Calculated properties

sodium scandium diphosphate in C2
functional: BEEF-vdW
remark: doubtful: it includes the strain energy of another functional's geometry
formation energy per atom: -2.7 eV per atom

Nb2Ni2GeSi in Pmc2_1, (010) facet, film 14.2 angstroms in thickness
functional: r2SCAN
average nearest-neighbor distance: 2.415 Å
distance between the top and bottom atomic planes of the slab: 12.96 Å
shortest interatomic distance: 2.270 Å

In2PbBr6 in R3, Zn_{In} (site 1 of 2), 1 out of 8
functional: r2SCAN
total magnetic moment per cell: 1 Bohr magnetons
maximum local spin moment: 0.131 Bohr magnetons

CoPt5Ni4 in P4/mmm, (110) surface, 7.6 Å film
functional: AM05
magnetization M: 0.6 μB per atom

Sc2ZrN3 in P-3m1, (10-10) facet, film 8.3 angstroms in thickness
functional: r2SCAN
vacuum work function: 3.9 eV

BaCrP2O7 in P-1, Au_{Cr}, 1 out of 4
functional: HSE06
cell parameter a: 5.439 Å
b: 7.341 Å
c-axis lattice parameter: 7.633 Å
avg. dopant–NN distance (4 neighbors): 2.391 Å
relative change in volume per atom: 0.032 %

La2Pt3Al4Sn in P-4m2
functional: r2SCAN
cell parameter a: 4.381 Å
c-axis lattice parameter: 10.63 Å

G-phase MnAl12, Ag_{Mn}, 1 out of 4
functional: r2SCAN
cell parameter a: 7.460 Å
avg. dopant–NN distance (12 neighbors): 2.787 Å
relative change in volume per atom: 1.845 %

cesium hexachlorostannate in P-3m1
functional: HSE06
calculated Eg^dir: 4.162 eV
lab value: Cs2SnCl6 (vacancy-ordered double perovskite, Fm-3m): band gap 3.9 eV

LaAuSTe in Pbcm, As_{S}, 1 out of 8
functional: r2SCAN
cell parameter a: 6.585 Å
b: 7.805 Å
c-axis lattice parameter: 8.057 Å
⟨dNN⟩ at the dopant site: 2.492 Å
relative change in volume per atom: 0.776 %

MgTa4Rh5 in P4/mmm
functional: SevenNet-l3i5 (machine-learned potential)
remark: without LO-TO splitting
maximum zone-center phonon frequency (no LO-TO splitting): 218 1/cm

K4CdBr6 in R-3c, neutral v_{Cd}, supercell size: 44 atoms
functional: HSE06
calculated largest spacing between adjacent energy levels near the Fermi level: 4.033 eV
total magnetic moment per cell: 2 Bohr magnetons
maximum local spin moment: 0.216 Bohr magnetons

Au3Ag9Sn4 in P3m1
functional: r2SCAN+SOC
formation energy per atom: 0.1 eV per atom

MgTi3O6 in R-3, (11-20) facet, film 5.2 angstroms in thickness
functional: HSE06
average nearest-neighbor distance: 1.876 Å
distance between the top and bottom atomic planes of the slab: 4.239 Å
shortest interatomic distance: 1.710 Å

TaRhGe in Pnma, (010) surface, 5.7 Å film
functional: r2SCAN
average nearest-neighbor distance: 2.499 Å
distance between the top and bottom atomic planes of the slab: 4.253 Å
shortest interatomic distance: 2.315 Å

Zn in R-3m, Cd substituting for Zn (site 1 of 2), 3.7% Cd
functional: optB88-vdW
remark: doubtful: the result may owe much to the strain of another method's geometry
electronic density of states near the Fermi level (within about 0.4 eV): 0.201 states/eV per atom

RbLiRhF6 in P312
functional: HSE06
magnetization M: 0.1 μB per atom

RuCu2Al6 in P-3m1
functional: PBEsol
mean atomic volume: 16 A^3/atom

Mg4Pd3In in P4/mmm, Sn substituting for Mg, 1 in 16
functional: rVV10
remark: doubtful: it includes the strain energy of another functional's geometry
substitutional energy: 0.6 eV

TiFeCuAl in F-43m, neutral Cu_{Ti}, relative to the pure elements, supercell of 32 atoms
functional: HSE06
remark: doubtful: it includes the strain energy of another functional's geometry
defect formation enthalpy ΔHf: -6.3 eV

GaAl2BP4 in P3m1, (11-20) facet, film 9.2 angstroms in thickness
functional: HSE03
ionization potential: 5.5 eV

TaNb5Mo6 in C2/m, Mn_{Nb} (site 3 of 3), 1 out of 10
functional: r2SCAN
cell parameter a: 7.846 Å
b: 13.57 Å
c-axis lattice parameter: 4.532 Å
avg. dopant–NN distance (8 neighbors): 2.724 Å
relative change in volume per atom: -1.596 %

La3In4Ge in I4/mcm, neutral v_{Ge}, supercell size: 32 atoms
functional: HSE06
electronic density of states near the Fermi level (within about 0.4 eV): 0.493 states/eV per atom

Na2CdSiSe4 in I-4
functional: PET-MAD-S 1.6 (machine-learned potential)
formation energy per atom: -0.9 eV per atom

Tl2ZrS3 in P2_1/m, neutral v_{Zr}, relative to the pure elements, supercell of 24 atoms
functional: rVV10
defect formation enthalpy ΔHf: 7.7 eV

V2Fe3Si in P63/mmc
functional: PBEsol
electronic density of states near the Fermi level (within about 0.4 eV): 1.162 states/eV per atom
spin polarisation in the vicinity of the Fermi level: 0.65 %
maximum local spin moment: 1.411 Bohr magnetons

Mg4ZnSe5 in R3m, (11-20) facet, film 4.1 angstroms in thickness
functional: LDA
electron affinity (EA): 3.5 eV

Sr2MgAu, (110) film, about 8 Å thick (on the ordered crystal's own axes)
functional: r2SCAN
remark: doubtful
electronic density of states near the Fermi level (within about 0.2 eV): 0.930 states/eV per atom

LiAgSO4 in I-4, (100) facet, film 5.1 angstroms in thickness
functional: HSE06
surface energy γ: 0.3 J/m^2

Pb7SSe2Te4 in P1
functional: PBEsol
calculated largest spacing between adjacent energy levels near the Fermi level: 0.320 eV
calculated occupied-unoccupied gap: 0.320 eV

Pt7Cu in Fm-3m, Au_{Pt} (next to 12 Pt), 1 out of 28
functional: r2SCAN+rVV10
electronic density of states near the Fermi level (within about 0.4 eV): 1.076 states/eV per atom

ScInN2 in P3m1
functional: PBEsol
cell parameter a: 3.535 Å
c-axis lattice parameter: 5.463 Å
D_calc: 5.274 g/cm³
average nearest-neighbor distance: 2.110 Å
mean separation ⟨d⟩ between scandium and its 4 closest neighbors: 2.103 Å